Computed values

crystal & system & theory & remark & result \\
\hline
α-cristobalite SiO$_{2}$(101) surface with 4.9 single silanol groups/nm² & reaction O-H* + BEt3 → O-BEt2* + C2H6 (first ligand exchange), calculated in a cell of 1.63 square nanometers & r2SCAN+rVV10 & not checked against measurements & adsorption energy prior to reaction (negative values indicate binding) -0.57 eV; overall reaction energy ΔE (isolated reactants → isolated products) -1.62 eV; energy of reaction ΔE$_{r}$ at the most favourable site studied (reactants and products both separated) -1.69 eV; energy change on going from infinitely separated reactants to surface-bound products, before any desorb -1.92 eV; energy required to desorb the gaseous product 0.30 eV \\
Ge(111) with every top Ge atom bearing a single F & etch step (*Ge)3GeF + H2O(g) → (*Ge)3Ge(OH) + HF(g) (H2O replacing F), simulation cell with a 1.25 nm² cross-section parallel to the surface & ωB97M-V//r2SCAN+rVV10 with a CCSD(T) cluster correction & not checked against measurements & pre-reaction adsorption energy, negative for a bound state -0.55 eV; overall reaction energy, separated reactants to separated products 0.07 eV; E(adsorbed products) − E(separated reactants) -0.33 eV; energy change on desorption of the gaseous product 0.40 eV \\
stepped Si(001)-(2×1) with rebonded SB steps, H-terminated except at the reaction site & reaction PH2C(CH3)3(g) → PH2* + C(CH3)3* (dissociative adsorption) at two neighbouring rebonded atoms at a step's foot (bare Si and bare Si), cell cross-section 4.73 nm² parallel to the surface & r2SCAN+rVV10 & not checked against measurements & adsorption energy prior to reaction, negative for binding -1.63 eV; reaction energy relative to the separated reactants -2.83 eV \\
clean (11-20) AlN & reaction GaCl3(g) → GaCl2* + Cl* (dissociative adsorption; GaCl2 goes to the Al atom and Cl to the N atom) at two bonded surface atoms (bare Al and bare N), calculated in a cell of 1.07 square nanometers & RPBE//r2SCAN+rVV10 & not checked against measurements & adsorption energy prior to reaction (negative values indicate binding) -2.00 eV \\
hydroxylated α-Al2O3(0001), with 15.3 bridging OH per nm² & reaction O-SiMe3* + [AlMe2(OiPr)]2 → O-Al2Me3(OiPr)2* + SiMe4 (inhibitor's displacement; following O-H* + SiMe3(NMe2) → O-SiMe3* + HNMe2; the grafted Si is bonded to one O of the surface), 1.37 nm² cell & ωB97M-V//r2SCAN+rVV10 & not checked against measurements & adsorption energy prior to reaction, negative for binding -1.11 eV; reaction energy ΔE, separated reactants → separated products -0.95 eV; energy of reaction from isolated reactants to isolated products, at the best site identified -1.44 eV; reaction energy excluding product desorption (separated reactants to adsorbed products) -1.52 eV; ΔE$_{des}$ of the gaseous product 0.57 eV \\
β-Si$_{3}$N$_{4}$(0001) with surface group densities of 6.0 nm⁻² for OH and 6.0 nm⁻² for NH & etch step (*N)2(*NH)SiF + HCl(g) → (*N)2SiClF···*NH2 (HCl adding across the Si-N back bond (to *NH)), computational cell spanning 1.50 nm² in the surface plane & r2SCAN+rVV10 & not checked against measurements; the surface is metastable, as it has a lower form & pre-reaction adsorption energy (negative = favorable) -0.38 eV \\
monoclinic HfO$_{2}$(-111) ALD starting surface with 2.3 terminal hydroxyls and 2.3 bridging hydroxyls (OH) per nm² & reaction O-H* + Mn(iPr-amd)2 → O-Mn(iPr-amd)* + HiPr-amd (first ligand exchange; iPr-amd = N,N'-diisopropylacetamidinato), cell cross-section 1.31 nm² parallel to the surface & RPBE//r2SCAN+rVV10 & not checked against measurements & adsorption energy prior to reaction, negative for binding 1.68 eV; reaction energy ΔE, separated reactants → separated products 0.83 eV; energy of reaction from isolated reactants to isolated products, at the best site identified 0.80 eV; reaction energy excluding product desorption (separated reactants to adsorbed products) 1.39 eV; ΔE$_{des}$ of the gaseous product -0.56 eV \\
4H-SiC(000-1) with one F on each top C atom & etch step (*Si)3CF + F(g) → (*Si)2CF2 + *Si• (F• breaking the C-Si back bond, from the C side), simulation cell with a 0.98 nm² cross-section parallel to the surface & r2SCAN+rVV10 & not checked against measurements; on the hexagonally stacked one of this polytype's two terraces & pre-reaction adsorption energy, negative for a bound state -0.11 eV \\
diamond(100)-(2×1), with one H on each dimer atom & etch step (*C)2(*CH)CH + HF(g) → (*C)2(*CH)CF + H2(g) (HF replacing H), computational cell spanning 1.01 nm² in the surface plane & HSE06-D3(BJ)//r2SCAN+rVV10 with a ωB97M-V cluster correction & not checked against measurements & pre-reaction adsorption energy (negative = favorable) -0.13 eV; overall reaction energy (isolated reactants to isolated products) 0.75 eV; final-state energy relative to the separated reactants (products still adsorbed) 0.69 eV; E$_{des}$ of the gaseous product 0.06 eV \\
(110) CuCl surface & ligand transfer Cl* + BBr3 → Br* + BClBr2, which hands Br to a top Cu atom (originally bonded to 3 Cl), simulation cell with a 1.60 nm² cross-section parallel to the surface & RPBE//r2SCAN+rVV10 & not checked against measurements; the whole slab distorted, so it may not be the real surface & pre-reaction adsorption energy, negative for a bound state 0.41 eV; E(adsorbed products) − E(separated reactants) 0.84 eV; overall reaction energy for the lowest-energy surface structure found, separated reactants to separated products -0.32 eV \\
2×2-reconstructed GaN(0001) surface with N adatoms and H coverage & reaction Ga(CH3)3(g) + H* → Ga(CH3)2* + CH4(g) (exchange with a surface group; the molecule's C atom bonds to the surface group's H atom, and the rest of the molecule stays on the surface) at a surface N adatom, cell cross-section 1.05 nm² parallel to the surface & HSE06-D3(BJ)//r2SCAN+rVV10 & not checked against measurements & adsorption energy prior to reaction, negative for binding -0.74 eV \\